First-principles data

According to r2SCAN+rVV10, the reaction O-H* + HfCp(NMe2)3 → O-Hf(NMe2)3* + CpH (with further changes of bonds; HfCp(NMe2)3 = (cyclopentadienyl)tris(dimethylamido)hafnium) on (101)-oriented α-cristobalite SiO₂ with single ≡Si–OH groups at a surface concentration of 4.9 nm⁻² (1.63 nm² of surface per supercell) (remark: other bonds change too) has a length of the new Hf-O bond in the product of 2.01 Å.